DFT results

Q: What does mBJ give for Ba2PtSe [R-3m, rhombohedral]?
A: The electron effective mass is 0.42 mₑ.

Q: What does DFT-PBEsol give for BaMgS2 [Pmmn]?
A: The electron effective mass is 0.49 mₑ.

Task: estimate the MS-B86bl result for Fr2AgAsCl6 [Fm-3m, cubic].
Answer: electron effective mass 0.34 mₑ

Q: What does MVS give for K5AuO2Te [P4/mmm, tetragonal]?
A: The electron effective mass is 0.93 mₑ.

Q: What does DFT (LDA) give for Sc4NiPt3Sb4 [P-43m, cubic]?
A: The electron effective mass is 0.88 mₑ.

Task: estimate the SG4 result for Ca3TaN3 [Cmcm].
Answer: electron effective mass 0.70 mₑ

Task: estimate the DFT (r2SCAN) result for YTiNO2 [I2_12_12_1, orthorhombic].
Answer: electron effective mass 0.82 mₑ

Task: estimate the DFT (r2SCAN) result for ScLaO3 [C2/c, monoclinic] (remark: doubtful).
Answer: electron effective mass 1.34 mₑ

Q: What does DFT-PBEsol give for MgZnSiO4 [Imma, orthorhombic]?
A: The electron effective mass is 0.33 mₑ.

Q: What does TASK give for Rb2Li2SnO4 [C2/m, monoclinic]?
A: The electron effective mass is 0.55 mₑ.

Q: What does vdW-DF-C09 give for LuHBr2 [P63/mmc]?
A: The electron effective mass is 0.77 mₑ.

Q: What does DFT (r2SCAN) give for silicon diselenide [I-42d, tetragonal]?
A: The electron effective mass is 0.51 mₑ.

Q: What does r2SCAN+D3(BJ) give for Y3Lu3WO12 [R3, rhombohedral] (remark: doubtful)?
A: The electron effective mass is 5.20 mₑ.

Task: estimate the DFT (r2SCAN) result for Ca4AsSbO [I4mm].
Answer: electron effective mass 0.27 mₑ

Q: What does rVV10 give for MgCd2Cl6 [C2/m, monoclinic]?
A: The electron effective mass is 0.38 mₑ.

Q: What does DFT (LDA) give for RbRhO2 [R-3m, rhombohedral] (remark: doubtful)?
A: The electron effective mass is 0.97 mₑ.

Q: What does r2SCAN+D4 give for SrAgPO4 [Cmcm, orthorhombic]?
A: The electron effective mass is 0.43 mₑ.

Q: What does r2SCAN+D3(BJ)-ATM give for BaCaPdO4 [P2/m, monoclinic]?
A: The electron effective mass is 1.85 mₑ.

Task: estimate the DFT-PBEsol result for Pb6CdSTe6 [R3m, rhombohedral].
Answer: electron effective mass 0.15 mₑ

Q: What does rVV10 give for LuAlBr6 [C2, monoclinic]?
A: The electron effective mass is 0.53 mₑ.

Q: What does DFT (LDA) give for InB4P4Sb [I-4, tetragonal]?
A: The electron effective mass is 0.35 mₑ.

Q: What does vdW-DF3-opt2 give for Ca3SeTe2 [Immm, orthorhombic] (remark: doubtful)?
A: The electron effective mass is 0.37 mₑ.

Task: estimate the r2SCAN+D4 result for CaMg2Se3 [Immm, orthorhombic] (remark: doubtful).
Answer: electron effective mass 0.45 mₑ

Q: What does TASK give for PSeCl [P2_1/m, monoclinic]?
A: The electron effective mass is 0.58 mₑ.